With HSE06@PBE, we obtain for ordered Cd<sub>0.5</sub>Zn<sub>0.5</sub>S (P3m1) a theoretical minimum vertical band gap of 2.270 eV. With r²SCAN, we obtain for Al4 Co2 Ir1 Ni1 (Pmmm) (ε<sub>biax</sub> = -0.75% in the (001) plane) an electronic DOS in a window of about ±0.2 eV centered on the Fermi energy of 0.281 states/eV per atom, a near-E<sub>F</sub> spin polarization of 28.05 % and a max. atomic spin moment m<sub>s</sub> of 0.801 Bohr magnetons. With GGA-PBE, we obtain for Sc4Mn2Al2Sn3 (Ibam) a max. atomic spin moment m<sub>s</sub> of 3.230 Bohr magnetons. Calculations on vacancy-ordered double perovskite K<sub>2</sub>PtBr<sub>6</sub> (Fm-3m) with GGA-PBE yield a theoretical E<sub>gap</sub> of 0.85 eV. Calculations on Ge4 Ni3 Pt1 (Pm) with r2SCAN+rVV10 yield a volume of 14.0 Å3/atom. Calculations on NbWMo2Se8 (P-6m2) (+1.5% uniaxial strain along [1-100]) with TPSS yield a theoretical E<sub>gap</sub> of 0.00 eV. With GGA-PBE, we obtain for B1 AgF (ε<sub>biax</sub> = +1.5% in the (001) plane) a strain energy per atom of 0.665 meV atom⁻¹ and a mean biaxial stress (tension positive) of 0.511 GPa. Calculations on B8 AlAs with LDA yield an electronic DOS in a window of about ±0.2 eV centered on the Fermi energy of 0.208 states/eV per atom and an average Fermi velocity of 6.766 10⁵ m/s. With HSE06@PBE, we obtain for Cs1 Na1 Se1 (F-43m) a theoretical minimum vertical band gap of 2.728 eV. With MACE-MPA-0 (machine-learned potential), we obtain for N11 Na3 V6 (P4bm) a volume of 14.1 Å3/atom. With LDA, we obtain for a sheet of TaInPCl (+1.5% biaxial strain in its plane) (remark: doubtful: the gap is so narrow that the bands may be crossed or inverted) a theoretical minimum vertical band gap of 0.477 eV. With PET-OMat-S (machine-learned potential), we obtain for C1 N1 Nb1 Ti1 (R3m) a volume of 10.6 Å3/atom.